DFT-r2SCAN gives Fe7Ga (I4/mmm) (-1.5% biaxial strain in the (110) plane) a lowest optical-branch frequency at the BZ center (negative for an imaginary mode) of 144.9 cm-1.
DFT-r2SCAN predicts that CaZn3Te4 (Pm, no. 6) has a lowest optical-branch frequency at the BZ center (negative for an imaginary mode) of 21.62 cm-1, an ε∞ (isotropic average) of 6.799 and an orientationally averaged refractive index in the long-wavelength limit of 2.607.
DFT-r2SCAN gives Al5P2As3 (I-4m2, no. 119) a lowest optical-branch frequency at the BZ center (negative for an imaginary mode) of 81.97 cm-1.
DFT-HSE06 predicts that Hf2CSi (P63/mmc) has a lowest optical-branch frequency at the BZ center (negative for an imaginary mode) of 64.79 cm-1.
DFT-PBEsol predicts that MgPt6Ag (Fm-3m, no. 225) has a lowest optical-branch frequency at the BZ center (negative for an imaginary mode) of 91.75 cm-1, an electron-phonon coupling constant λ of 0.374 and an average distance an electron travels between collisions at 300 K of 8.593 nm.
DFT-PBEsol predicts that GeSiO4 (I-4) has a lowest optical-branch frequency at the BZ center (negative for an imaginary mode) of 146.1 cm-1, an average κL at 300 K of 12.55 W m⁻¹ K⁻¹, a 300 K lattice thermal conductivity (LTC) transverse to the c axis of 14.12 W m⁻¹ K⁻¹, a lattice thermal conductivity parallel to c (300 K) of 9.418 W m⁻¹ K⁻¹ and an average lattice thermal conductivity of the isotopically pure crystal at 300 K of 12.67 W m⁻¹ K⁻¹.
DFT-r2SCAN gives PtCuAgSb (F-43m) a lowest optical-branch frequency at the BZ center (negative for an imaginary mode) of 77.64 cm-1.
DFT-r2SCAN predicts that Pb3SnS2Se2 (Cmmm, no. 65) (at a pressure of 2 GPa) has a lowest optical-branch frequency at the BZ center (negative for an imaginary mode) of -83.17 cm-1.
DFT-r2SCAN gives Al5As2Bi3 (R3m) (on the lattice of Al5As2Sb3) a lowest optical-branch frequency at the BZ center (negative for an imaginary mode) of 27.60 cm-1.
DFT-PBEsol predicts that Al6N5P (P31m, no. 157) ((0001) biaxial strain, ε = +1.2%) has a lowest optical-branch frequency at the BZ center (negative for an imaginary mode) of 198.4 cm-1, an average κL at 300 K of 60.51 W m⁻¹ K⁻¹, a 300 K lattice thermal conductivity (LTC) transverse to the c axis of 57.46 W m⁻¹ K⁻¹, a lattice thermal conductivity parallel to c (300 K) of 66.60 W m⁻¹ K⁻¹ and an average lattice thermal conductivity of the isotopically pure crystal at 300 K of 60.53 W m⁻¹ K⁻¹.
PET-OMat-S (machine-learned potential) gives ZrNbSb (I4/mmm, no. 139) a lowest optical-branch frequency at the BZ center (negative for an imaginary mode) of 84.69 cm-1.
MACE-MPA-0 (machine-learned potential) gives AgTeO3 (P21/m, no. 11) a lowest optical-branch frequency at the BZ center (negative for an imaginary mode) of 25.14 cm-1.
DFT-r2SCAN predicts that NbTaAl (Imma) has a lowest optical-branch frequency at the BZ center (negative for an imaginary mode) of 56.14 cm-1.
PET-OMAD-S (machine-learned potential) predicts that monoclinic Nb6C5 has a lowest optical-branch frequency at the BZ center (negative for an imaginary mode) of 179.2 cm-1.
DFT-r2SCAN gives TiPt2 (Cmcm) a lowest optical-branch frequency at the BZ center (negative for an imaginary mode) of 33.50 cm-1.
DFT-HSE06 gives Sc4GaN5 (R-3m, no. 166) a lowest optical-branch frequency at the BZ center (negative for an imaginary mode) of 100.7 cm-1.